{"formula": "B diffusion along the (20-21)[1-210] symmetric tilt grain boundary in hcp Ru", "xc": "r2SCAN meta-GGA", "remark": "this method missed its lab check", "Em of interstitial B along [1-210] [eV]": 0.98, "Em of interstitial B along [10-1-4] [eV]": 3.32}